Computed values

trigonal ordered Ga0.5Al0.5P0.5As0.5 [P3m1, trigonal], Te-on-P substitution, 1-in-9 replacement
functional: PBEsol+D3
remark: doubtful: it includes the strain energy of another functional's geometry
ΔE_sub: 1.12 eV

monoclinic Be2ZnSe3 [Cc, monoclinic], As-on-Se substitution (site 1 of 3), 1-in-18 replacement
functional: PET-OMat-S (machine-learned potential)
ΔE_sub: 1.70 eV

orthorhombic MgCuVO4 [Cmcm, orthorhombic], S-on-O substitution (4-fold site), 1-in-16 replacement
functional: PBEsol
ΔE_sub: 2.95 eV

monoclinic FeCo2AlC [P2/m, monoclinic], Mn-on-Fe substitution, 1-in-6 replacement
functional: MACE-MPA-0 (machine-learned potential)
ΔE_sub: -0.02 eV

rhombohedral Mg2RhBiO6 [R3, rhombohedral], Pt-on-Rh substitution, 1-in-4 replacement
functional: HSE06
remark: doubtful: it includes the strain energy of another functional's geometry
ΔE_sub: 1.79 eV

tetragonal zirconium monosulfide [I4_1md, tetragonal], W-on-Zr substitution, 1-in-18 replacement
functional: rev-vdW-DF2
remark: doubtful: it includes the strain energy of another functional's geometry
ΔE_sub: 4.12 eV

orthorhombic Ca2In8Sn [Cmmm, orthorhombic], Ga-on-In substitution (site 3 of 3), 1-in-24 replacement
functional: LDA
remark: doubtful: it includes the strain energy of another functional's geometry
ΔE_sub: 0.17 eV

orthorhombic Cs2Cu2ZrTe4 [C222, orthorhombic], Hf-on-Zr substitution, 1-in-4 replacement
functional: BEEF-vdW
remark: doubtful: it includes the strain energy of another functional's geometry
ΔE_sub: 0.23 eV

rock salt zirconium(IV) carbide [Fm-3m, cubic], Ce-on-Zr substitution, 1-in-16 replacement
functional: MACE-MPA-0 (machine-learned potential)
ΔE_sub: 2.22 eV

tetragonal barium metatitanate [P4mm, tetragonal], Sr-on-Ba substitution, 1-in-8 replacement
functional: r2SCAN
ΔE_sub: -0.16 eV

orthorhombic WTi2VO8 [Cmmm, orthorhombic], P-on-O substitution (next to 2 Ti and 1 V), 1-in-16 replacement
functional: HSE06
remark: not the ground state; doubtful: it includes the strain energy of another functional's geometry
ΔE_sub: 6.43 eV

monoclinic SbFeO2F2 [C2/c, monoclinic], Hf-on-Sb substitution, 1-in-6 replacement
functional: r2SCAN+rVV10
remark: doubtful: it includes the strain energy of another functional's geometry
ΔE_sub: -4.73 eV

cubic spinel zinc gallium oxide, P-on-O substitution, 1-in-16 replacement
functional: HSE06
remark: doubtful: it includes the strain energy of another functional's geometry
ΔE_sub: 6.93 eV

orthorhombic Sc5Si2Sb [Fmmm, orthorhombic], Ta-on-Sc substitution (4-fold site), 1-in-20 replacement
functional: PET-OMAD-S (machine-learned potential)
ΔE_sub: 0.56 eV

tetragonal Mn3CuAl4 [P4/mmm, tetragonal], Cd-on-Mn substitution (site 2 of 2), 1-in-12 replacement
functional: MACE-MPA-0 (machine-learned potential)
ΔE_sub: 1.70 eV

trigonal Y2HfN3 [P-3m1, trigonal], Ta-on-Hf substitution, 1-in-4 replacement
functional: MACE-MPA-0 (machine-learned potential)
ΔE_sub: 1.86 eV

orthorhombic Y2Co2Zn [Immm, orthorhombic], Pt-on-Co substitution, 1-in-12 replacement
functional: r2SCAN
ΔE_sub: -3.29 eV

rhombohedral RhPt3Al4 [R3, rhombohedral], Pd-on-Pt substitution, 1-in-12 replacement
functional: PBEsol
ΔE_sub: 0.17 eV

cubic WAl12 [Im-3, cubic], Zr-on-Al substitution, 1-in-24 replacement
functional: PBEsol
ΔE_sub: -0.03 eV

rhombohedral ordered In0.5Al0.5As0.5Sb0.5 [R3m, rhombohedral], Sn-on-Sb substitution (next to 1 Al and 3 In), 1-in-8 replacement
functional: PBEsol
ΔE_sub: 0.52 eV

triclinic Ag2AlTeSe4 [P1, triclinic], Ge-on-Al substitution, 1-in-4 replacement
functional: LDA
remark: doubtful: it includes the strain energy of another functional's geometry
ΔE_sub: 1.38 eV

SiSn [F-43m], Ga substituting for Sn, 1 in 16
functional: PBEsol
remark: doubtful
ΔE_sub: 0.03 eV

trigonal InAl5As2Sb4 [P3m1, trigonal], Si-on-Sb substitution (site 3 of 4), 1-in-12 replacement
functional: r2SCAN+SOC
remark: doubtful: it includes the strain energy of another functional's geometry
ΔE_sub: 1.06 eV

CrB-type scandium monosilicide, Ru-on-Si substitution, 1-in-14 replacement
functional: PET-OMat-S (machine-learned potential)
ΔE_sub: 1.13 eV

Y2Sc3In2N7 [R3m], Lu substituting for Sc (site 3 of 3), 1 in 9
functional: PBEsol
remark: doubtful: it relaxed to a cell whose proportions differ from the given one's by over 8%
ΔE_sub: 0.15 eV

Mg9AgIn2 [P4/mmm], Hg substituting for In, 1 in 8
functional: r2SCAN
ΔE_sub: -0.08 eV

vacancy-ordered double perovskite cesium hexabromotellurate(IV) [Fm-3m, cubic], S-on-Br substitution, 1-in-24 replacement
functional: optPBE-vdW
ΔE_sub: 2.20 eV

trigonal La3RhIn3Si2 [P31m, trigonal], Sn-on-In substitution, 1-in-9 replacement
functional: r2SCAN+SOC
remark: doubtful: it includes the strain energy of another functional's geometry
ΔE_sub: 0.18 eV

hexagonal Ni3Sn [P6_3/mmc, hexagonal], Be-on-Sn substitution, 1-in-6 replacement
functional: r2SCAN
ΔE_sub: 0.60 eV

tetragonal ScSnTe [P4/nmm, tetragonal], Ti-on-Sc substitution, 1-in-8 replacement
functional: HSE06
ΔE_sub: 1.29 eV

Bi3Te2S [P-3m1], Ni substituting for Bi (next to 3 S), 1 in 18
functional: SevenNet-l3i5 (machine-learned potential)
remark: doubtful: it includes the strain energy of another functional's geometry
ΔE_sub: 1.25 eV

Mg2RuH4 [Cmcm], Na substituting for Mg, 1 in 16
functional: PBEsol
ΔE_sub: 1.58 eV